Computed values

Within hybrid DFT (HSE06), O_i near the m-HfO2(001)/a-SiO2 interface (2.3 Å into the monoclinic HfO2 from interface 2, bonded to 3 Hf at charge 0, bonded to 3 Hf at charge -2) (remark: one site in one model; the defect moves or rebonds away from this site; this method missed its lab check) is found to have a Fermi-contact term A_iso for O-17, atom of highest spin density, q = -1 of -62.3 MHz. Within hybrid DFT (HSE06), interstitial O near the interface of amorphous ZrO2 on amorphous Al2O3 (5.1 Å into the amorphous Al2O3 from interface 2, bonded to 2 O at charge +2, bonded to 3 Al at charge -2) (remark: one site in one model; its depth differs with its charge; this method missed its lab check) is found to have a Fermi-contact term A_iso for O-17, atom of highest spin density, q = +1 of -45.6 MHz. Within hybrid DFT (HSE06), interstitial O atom in the vicinity of the a-HfO2/a-InGaZnO4 interface (site 1.6 Å into a-InGaZnO4 as measured from interface 1, bonding partners 1 In + 1 O + 1 Zn and 1 Hf + 1 In + 1 Zn in charge states 0 and -2, respectively) (remark: one site in one model; this method missed its lab check) is found to have a Fermi-contact term A_iso for O-17, atom of highest spin density, q = -1 of -52.4 MHz. Within hybrid DFT (HSE06), interstitial O near the interface of amorphous SiO2 on amorphous InGaZnO4 (model 2) (4.0 Å into the amorphous InGaZnO4 from interface 2, bonded to 2 In + 1 Zn at charge +2, bonded to 2 In + 1 Zn at charge -2) (remark: one site in one model; the defect moves or rebonds away from this site; this method missed its lab check) is found to have a Fermi-contact term A_iso for O-17, atom of highest spin density, q = +2 of -27.8 MHz. Within hybrid DFT (HSE06), interstitial O atom in the vicinity of the a-HfO2/a-In2O3 interface (on the a-HfO2 side, 3.1 Å from interface 1, bonds to Hf: 3 at charge 0, 3 at charge -2) (remark: one site in one model; its depth differs with its charge; this method missed its lab check) is found to have a Fermi-contact term A_iso for O-17, atom of highest spin density, q = -1 of -65.5 MHz. the N_O substitutional defect near the SiO2/GaN interface, polar-face model (GaN(000-1)/a-SiO2, N face, interface 2, 6.0 Å into a-SiO2, site coordinated by 2 Si) was studied in hybrid DFT (HSE06) (remark: one site in one model; this method missed its lab check), where its Fermi-contact term A_iso for O-17, atom of highest spin density, q = +2 equals -48.5 MHz. Within hybrid DFT (HSE06), an O vacancy with added F near the interface of amorphous La2O3 on amorphous SiO2 (1.8 Å into the amorphous La2O3 from interface 1) (remark: one site in one model; this method missed its lab check) is found to have a Fermi-contact term A_iso for O-17, atom of highest spin density, q = +2 of -85.0 MHz. interstitial O near the interface of amorphous Al2O3 on amorphous In3GaZn2O8 (2.7 Å into the amorphous In3GaZn2O8 from interface 1, bonded to 1 In + 1 O + 1 Zn at charge +1, bonded to 2 Ga + 1 In at charge -2) was studied in hybrid DFT (HSE06) (remark: one site in one model; its depth differs with its charge; this method missed its lab check), where its Fermi-contact term A_iso for O-17, atom of highest spin density, q = +1 equals -51.8 MHz. interstitial O atom in the vicinity of the a-Al2O3/a-InGaZn4O7 interface (depth 6.7 Å in amorphous InGaZn4O7 measured from interface 1, 2 O bonds in the +2 charge state, 1 Ga + 1 In + 2 Zn bonds in the -2 charge state) was studied in hybrid DFT (HSE06) (remark: one site in one model; this method missed its lab check), where its Fermi-contact term A_iso for O-17, atom of highest spin density, q = +1 equals -53.4 MHz. interstitial O atom in the vicinity of the a-Al2O3/a-SiO2 interface (d = 3.4 Å into a-Al2O3 (interface 1), coordination 1 O + 1 Si for charge +1 and 2 Si for charge -2) was studied in hybrid DFT (HSE06) (remark: one site in one model; its depth differs with its charge; this method missed its lab check), where its Fermi-contact term A_iso for O-17, atom of highest spin density, q = -1 equals -39.3 MHz.